Computed values

cyclo[CCHCHCHCHCH]* + O* → cyclo[CCHCHCCHCH]* + OH* on W(110) by harmonic transition-state theory on r²SCAN+rVV10//rev-vdW-DF2 (remark: the same calculation in rev-vdW-DF2 missed its lab check on barriers) => log10 of the forward rate coefficient in s⁻¹ per surface site at 200 °C, for unit coverages of the reactants -2.9, log10 of the forward rate coefficient in s⁻¹ per surface site at 300 °C, for unit coverages of the reactants -0.2, log10 of the forward rate coefficient in s⁻¹ per surface site at 400 °C, for unit coverages of the reactants 1.7, log₁₀(k_−1/s⁻¹), reverse step, per site with θ = 1 for each reacting adsorbate, T = 300 °C 9.5
4H-silicon carbide, B_{Si}-F_{C} pair, 4H polytype, charge +2, on the Si site with 4 C at 1.88 to 1.89 Å and the C site with 4 Si at 1.88 to 1.90 Å, atom: F with 3 Si at 1.93 to 2.33 Å, part of the defect by HSE06 ΔSCF on r²SCAN geometries (remark: such values missed their lab check, which had only other elements) => F 1s BE shift referenced to the fluorine-on-carbon defect with charge +1 0.59 eV
bixbyite indium oxide (Ia-3, no. 206), point defect Co_{i}, in the lowest form on its migration path by PBEsol (remark: a rival form or path lies close; not checked against measurements) => relaxation volume ΔV_rel of the +2 charge state, Fermi energy at the valence band edge 7.9 Å^3, relaxation volume in charge state +2 with the Fermi level at the conduction band minimum 18.6 Å^3
CH3C(C)O* → CH3CC* + O* on Ru/Si-terminated RuSi(110) with the CsCl structure by harmonic transition-state theory on optB88-vdW//rev-vdW-DF2 (remark: the same calculation in rev-vdW-DF2 missed its lab check on barriers; the barrier may be far too high, as the path may not begin at the reactant's lowest pose) => log10 k_fwd (s⁻¹) at 200 °C 4.3, log10 k_fwd (s⁻¹) at 300 °C 5.9, log10 k_fwd (s⁻¹) at 400 °C 7.0, log₁₀(k_−1/s⁻¹), reverse step, per site with θ = 1 for each reacting adsorbate, T = 300 °C 5.7
gas-phase dissociation BMeCl2 → BMeCl + Cl by B2GP-PLYP-D3(BJ)//ωB97X-D3(BJ) (remark: not checked against measurements) => BDE at 0 K 5.14 eV
reaction 1/2 [RhCl3]2(g) → Rh(s) + 3/2 Cl2(g) by rev-vdW-DF2 (remark: this method missed its lab check, putting depositions too far uphill) => ΔE_elec of reaction 0.88 eV, Gibbs free energy of reaction at 200 °C and 1 bar partial pressure of each gas 0.34 eV, Gibbs free energy of reaction at 300 °C and 1 bar partial pressure of each gas 0.24 eV, Gibbs free energy of reaction at 400 °C and 1 bar partial pressure of each gas 0.14 eV
gaseous BCl3(OMe2), name: trichloro(dimethyl ether)boron by ωB97M-V without VV10//ωB97X-D3(BJ) => dipole moment 6.05 D
a single Pt adatom on bare WC(0001), ending in W, unreacted with the surface by RPBE (remark: the same calculation in r2SCAN+rVV10 missed its lab check) => Eb = E_slab + E_atom − E_slab+atom 5.69 eV
Mo(η3-C3H5)Cp(CO)2/purge/N2H4/purge sequence for thermal ALD of Mo on Mo(110), doses: 10 Pa for 2 s then 100 Pa for 10 s, with 5 s purges by a mean-field microkinetic model on optB88-vdW//rev-vdW-DF2 (worse than guessing on published processes) (remark: this model missed its lab check; the precursor already loosens a ligand as it lands; the model has no sink for the precursor's carbon, so any that stays limits growth; saturation is unsure, as dense layers rebuild the surface; no growth of Mo, with solid C favoured; that may be false, as this functional puts deposition too far uphill; not yet steady) => net number of Mo atoms deposited per unit area per cycle at 100 °C 0.00 atoms/nm²
N at the Ir(111)/α-quartz SiO2(0001) coincidence interface with O-terminated SiO2, most stable interstitial site, one solute atom per 0.83 nm², matched at 13:4 surface cells, rotated by 13.9°, SiO2 strained by -0.4% and -0.4% by r2SCAN (remark: not checked against measurements; an idealized interface, with no sites tried inside the SiO2; the partner has distorted) => energy change on moving the solute from an interstitial site in bulk Ir to the segregation site -2.13 eV
elementary step cyclo[CH(SiCl2)CHCHCHCH]_ads → cyclo[CH(SiCl)CHCHCHCH]_ads + Cl_ads at the Si-terminated NiSi2(111) surface by RPBE//rev-vdW-DF2 => activation energy from the adsorbed reactant 0.97 eV
carbon (Fd-3m, no. 227), point defect F_{C}, neutral, 1 unpaired electron by PBEsol (remark: its small supercell probably lowers the symmetry; from a small supercell, whose images affect the defect strongly) => F–C distance (4th nearest C atom) 2.01 Å, spring constant along the line from fluorine to the 4th closest carbon atom 7.4 eV/Å²
interstitial H in loosely packed, low-density amorphous InGaZnO4 (5.53 g/cm³), charge +1, as a hydroxyl whose O is bonded to Ga at 1.91 Å, In at 2.08 Å, with the next O 1.68 Å from H by r2SCAN (remark: a learned potential made the glass; this method's wavenumbers just missed their lab check) => O-H stretching frequency in the harmonic approximation 3203 cm^-1, O-H bond length 0.989 Å, Bader charge of the hydrogen atom 0.63 e
gas-phase dissociation AlMe2(dmae) → AlMe2 + dmae, dmae: 2-dimethylaminoethoxo by r²SCAN-D4//ωB97X-D3(BJ) (remark: not checked against measurements) => BDE at 0 K 5.41 eV
TiO2 in the anatase structure with Ti-site substitution of 4 Sn per 8 f.u., one quasi-random cell, stress-free, space group P2221, the ideal anatase cell's axes a ≤ b, single domain at 0 K and fixed strain by PBEsol (remark: the same calculation in r2SCAN+rVV10 missed its lab check) => b-axis relative permittivity between −1 and +1 MV/cm 58.3, electric-field-induced polarisation in the b direction under 1 MV/cm 5.07 μC cm⁻², Wst (1 MV/cm, E ∥ b) 2.04 J/cm³
gaseous Rh(C2H4)2I by ωB97X-D3(BJ) => dipole moment 5.03 D
Pca2_1 Hf0.5Zr0.5O2 (101) slab in vacuum (8 cation layers), polar axis c, Hf and Zr in alternate planes, with 1 × (F⁻ added on the positive face and H⁺ added on the negative face) per 37 Å² cell by one-shot HSE06 on r²SCAN+rVV10 orbitals and geometries (remark: this method missed its lab check; sensitive to the arrangement of H; the k-mesh can miss a band edge) => IP (bulk VBM, P⁺ surface) 7.74 eV, E_vac − E_VBM(bulk) at the negative polar surface 6.89 eV
clean Si(100)-p(2×2) with buckled dimers, surface Si atom (bonded to 3 Si, and to O of the adsorbate; 1.4 Å below the adsorbate-free surface's top heavy atom) beside reacted N2O (split into N2 (with no bond to the surface) and O (on Si)), coverage 0.85 per nm² by r²SCAN+rVV10 (remark: other products may be lower) => shortest Si–Si bond 2.35 Å, max. Si-Si bond distance 2.38 Å, distance from surface Si to the bonded O atom of the adsorbate 1.68 Å
Rb2SbBr6 (Fm-3m), r2SCAN structure by LAK + Boltzmann transport with a constant mean free path (remark: the same calculation in r2SCAN missed its lab check; without dispersion, so weakly bound layers or chains may lie too far apart) => weak-field ordinary Hall coefficient at 295 K -6.06 ×10⁻¹⁰ m³/C
gas-phase reaction Hf(CH3O)3Cp + SiF(OH)(OSiH3)2 → Hf(OSiF(OSiH3)2)(CH3O)2Cp + CH3OH, second reactant: a molecular model of a silanol beside a fluoride; surface modeled: silica by r²SCAN-D4//ωB97X-D3(BJ) (remark: not checked against measurements; the saddle lies below the separated products) => 298 K activation enthalpy for the singlet channel measured from the separated-reactant asymptote -55.2 kJ mol⁻¹
bare (111) face of copper, reaction C2H5S* → C2H5* + S* at a full inhibitor layer of ethanethiol (bound by EtSH → C2H5S* + ½ H2; 6.1 per nm²), 1.48 nm² cell by r²SCAN+rVV10 (remark: this method missed its lab check on layers' densities and losses; the products may lie far above their lowest places) => reaction energy with products adsorbed 0.70 eV
the reaction Al(N(CH3)2)Cl2* → AlCl2* + N(CH3)2* on Al-terminated Al3Ti(110) by harmonic transition-state theory on optB88-vdW//rev-vdW-DF2 (remark: the same calculation in rev-vdW-DF2 missed its lab check on barriers) => log10 k_fwd (s⁻¹) at 200 °C 3.9, log10 k_fwd (s⁻¹) at 300 °C 5.6, log10 k_fwd (s⁻¹) at 400 °C 6.8, log₁₀(k_−1/s⁻¹), reverse step, per site with θ = 1 for each reacting adsorbate, T = 300 °C 8.0, log10 of the reactive sticking probability at 300 °C 0.0
interstitial-type H defect near the boundary of non-crystalline Al2O3 on non-crystalline InGaZn4O7, 2.2 Å into the amorphous InGaZn4O7 from interface 1, bonded to 1 O at charge +1, bonded to 2 Ga at charge -1 by r2SCAN (remark: one site in one model; one charge is only metastable; the same calculation in HSE06 missed its lab check) => (+1/0) charge transition level above the VBM of amorphous InGaZn4O7 4.28 eV, (+1/-1) charge transition level above the VBM of amorphous InGaZn4O7 2.60 eV
cadmium selenide (P6_3mc, no. 186), shear displacement of 1/3[2-1-10] across the (0001) slip plane, in the shuffle set by r2SCAN (remark: not checked against measurements) => unstable SFE with both in-plane and out-of-plane relaxation 422 mJ/m², normalised shear displacement at the peak of the γ-line, relaxed laterally and along the normal 0.5
the reaction MoO2Br2(g) + 3 SiH4(g) → MoSi2(s) + SiBr2(g) + 4 H2(g) + 2 H2O(g) by ωB97M(2) with measured sublimation enthalpies and rev-vdW-DF2's formation energy of the solid (remark: the same calculation in ωB97M-V missed its lab check) => ΔHr at 298 K -1.84 eV
gas-phase ion-pair formation e⁻ + GaF3(OMe2) → GaF3⁻ + Me2O⁺ + e⁻ by B2GP-PLYP-D3(BJ)//ωB97X-D3(BJ) (remark: not checked against measurements) => reaction threshold energy from thermochemistry at 0 K 9.36 eV
amorphous oxide with a metal composition of In:Ga:Zn = 3:1:1, O atom (bonded to 3 In and 1 Ga; 2.89 Å from the defect) at an O vacancy (charge 0; the missing O was bonded to 3 In; nearest metals In at 1.9 Å, In at 1.9 Å, In at 2.0 Å, Ga at 3.5 Å and In at 3.8 Å) by r2SCAN (remark: not checked against measurements; a learned potential made the glass; with the core hole its sign may differ) => initial-state O 1s core-level binding energy shift relative to the O average in the defect-free film 0.38 eV, initial-state ΔBE(O 1s) vs. the same atom without the defect 0.14 eV
perovskite SrTiO3 with 1 La for Sr and 1 Al for Ti in 4 formula units, lowest arrangement found, (110) film at 0% biaxial strain, space group P1 by r²SCAN+rVV10 (remark: not checked against measurements; for one orientation of the dopants; its symmetry isn't settled) => mean Al–X distance (X = bonded atom) 1.916 Å, minimum bond length around Al 1.912 Å, ECoN(Al) 6, maximum Al displacement from the ideal position 0.00 Å, maximum O displacement from the ideal position 0.31 Å
interstitial N in the subsurface of Si-terminated C54-TiSi2(111), axes a < b < c, 1.5 N atoms/nm², most stable site 2.15 to 4.3 Å deep by rev-vdW-DF2 (remark: the clean surface is partly reconstructed) => N local vibrational mode (LVM) frequency, lowest of three, host frozen 337 cm^-1, N vib. freq. (fixed host, 2nd highest of 3 modes) 505 cm^-1, frequency ν of the stiffest of the three localized N modes with the host held fixed 652 cm^-1
bis(N,N'-diisopropylacetamidinato)manganese adsorbed on hydroxylated α-Al2O3(0001), with 15.3 bridging OH per nm², coverage 0.73 per nm², intact by r²SCAN+rVV10 => net atoms-in-molecules (Bader) charge on the adsorbate 0.03 e, adsorption-induced vacuum level shift -0.08 eV, magnitude of the net Hirshfeld spin moment on the adsorbate 4.92 μ_B
loss of a neutral Mo atom on electron ionization of gaseous Mo(C2H4) to leave C2H4⁺ and 2 free electrons by CCSD(T)//ωB97X-D3(BJ) (remark: not checked against measurements) => reaction threshold energy from thermochemistry at 0 K 11.19 eV
monoclinic (P21/c) HfO2 with Al on 6.25% and Sc on 6.25% of cation sites and compensating vacancies on 3.12% of O sites, stress-free, one quasi-random Hf28Al2Sc2O62 cell by r²SCAN+rVV10 => mean Bader net atomic charge on aluminum 2.59 e, mean Bader net atomic charge on hafnium 2.71 e, mean Bader net atomic charge on scandium 2.13 e, mean Bader net atomic charge on oxygen -1.38 e